Calculated properties

With DFT-r2SCAN, we obtain for In5PtPdBa (Imm2) an interband contribution to ε_2 at 0.5 eV of 36, an interband contribution to ε_2 at 0.75 eV of 40, an interband contribution to ε_2 at 1 eV of 46, an interband contribution to ε_2 at 1.25 eV of 45, an interband contribution to ε_2 at 1.5 eV of 37 and an interband contribution to ε_2 at 2 eV of 18.

With DFT-r2SCAN, we obtain for Al2Co9V (P4/mmm) an interband contribution to ε_2 at 3 eV of 17 and an interband contribution to ε_2 at 5 eV of 6.7.

Calculations on BiSnLa4Te2 (P2/m) with r2SCAN+rVV10 yield a mean La Bader volume of 25.1 Å^3, a mean Sn Bader volume of 45.2 Å^3, a mean Bi Bader volume of 45.9 Å^3 and a mean Te Bader volume of 44.5 Å^3.

Calculations on Rb3Ac3PaSe8 (R-3m) with r2SCAN+rVV10 yield an E_form of -1.98 eV per atom.

Calculations on Al4IrYSi2 (P4/mmm) with DFT-r2SCAN yield a density of states at the Fermi level with spin-orbit coupling of 0.25 per eV per atom and a cohesive energy including spin-orbit coupling of 4.88 eV per atom.

With DFT-r2SCAN, we obtain for Fr3B12H12At (R-3m) an energy offset between the first and second valence bands of 0.00 eV.

With r2SCAN+rVV10, we obtain for NbHgBr6 (C2/m) an E_form of -0.82 eV per atom.

With r2SCAN+U, we obtain for NpMnTlCl6 (P-31c) a net spin moment of 0.00 μ_B/atom.

Calculations on NpSrLiO5 (C2/c) with DFT-r2SCAN yield a density-of-states mass of conduction electrons of 48 m_e, a N_c at 300 K of 8.3e+21 per cm³, a CB1–CB2 separation of 0.00 eV, an effective mass of holes of 2.4 m_e, a density of states effective mass of holes of 2.6 m_e and an effective density of states in the valence band at 300 K of 1.1e+20 per cm³.

Calculations on Al2PdLa (Cmcm) with DFT-r2SCAN yield a mean La Bader volume of 23.5 Å^3, a mean Pd Bader volume of 31.2 Å^3 and a mean Al Bader volume of 16.5 Å^3.

With DFT-r2SCAN, we obtain for V3Ti2Cu15S20 (P-42m) an incompressibility of 43 GPa.

With DFT-r2SCAN, we obtain for Ta2CoP (P21/m) a shear modulus G of 132 GPa, a Young modulus of 338 GPa, a Poisson's ratio of 0.28, a volumetric mass density of 13.2 g/cm³, a bulk modulus of elasticity of 250 GPa and an elastic anisotropy index Aᵁ of 0.28.